Computed values

compound  theory  remark  result
amorphous As24Sb22Ga11.5Se42.5  a learned potential  -  density ρ 5.080 g/cm³; number density of atoms 35.43 atoms/nm³; mean coordination number 2.934
melt-quenched amorphous B0.431C0.207N0.362:H (42 at.% H, mass density 1.959 g cm⁻³)  r2SCAN with HSE06's shift  a learned potential made the glass; this method failed a lab check: refractive index  n (λ = 633 nm) 1.983